- TaBi3O7 in P-1, substitutional manganese on the tantalum site (Mn_Ta), site 1b at 0 0 0.5, in the growth that favours it most: r2SCAN with HSE06 band edges (remark: further charges may be stable) formation energy with Fermi level in mid gap 0.16 eV
- BaSrOTe in P4/nmm, holes: HSE06 with spin–orbit coupling Seebeck coefficient at 300 K (doping 1e+18 per cm³) 557 μV/K, Seebeck coefficient at 300 K (doping 1e+19 per cm³) 360 μV/K, Seebeck coefficient at 300 K (doping 1e+20 per cm³) 176 μV/K, Seebeck coefficient at 300 K (doping 1e+21 per cm³) 56 μV/K
- IrRhNiHf in Pmmm: r²SCAN field gradient Vzz (Ir) 10.2 ×10²¹ V/m², field gradient's asymmetry (Ir) 0.96
- NbKS2 in P6_3/mmc: HSE06 with spin–orbit coupling undoped conductivity over relaxation time (a, 600 K) 3.4e-05 ×10¹⁸ per Ω m s, undoped conductivity over relaxation time (c, 600 K) 3.2e-05 ×10¹⁸ per Ω m s
- C10H24Br3HgN in P-1: r2SCAN+rVV10 field gradient Vzz (Hg) 19.8 ×10²¹ V/m², field gradient's asymmetry (Hg) 0.96
- SnFe3Mg2 in R-3m: r2SCAN with spin–orbit coupling orbital moments (spins along c, Fe) 0.052 μB, orbital moments (spins along a, Fe) 0.073 μB
- BiTi3Hf2 in Fmmm: r²SCAN Curie Weiss temperature 69 K
- BaRhAsO6 in P312: r²SCAN rms displacement at 298 K (Ba, c) 0.077 Å, rms displacement at 298 K (Ba, perpendicular to c) 0.101 Å, rms displacement at 298 K (Rh, c) 0.077 Å, rms displacement at 298 K (Rh, perpendicular to c) 0.062 Å, rms displacement at 298 K (As, c) 0.080 Å, rms displacement at 298 K (As, perpendicular to c) 0.064 Å